First-principles data

oxygen vacancy (V_O) in the vicinity of the Al2O3/In0.5Ga0.5As(110) interface, in amorphous Al2O3, 0.3 Å from interface 1, where Al2O3 meets the top (110) surface of In0.5Ga0.5As | TASK (remark: one site in one model; one charge is only metastable; includes a wider rearrangement of the stack; the carrier is trapped on other atoms nearby; the same calculation in HSE06 missed its lab check) | trap energy ET − EV for the +1/0 transition, with respect to the In0.5Ga0.5As valence band -0.21 eV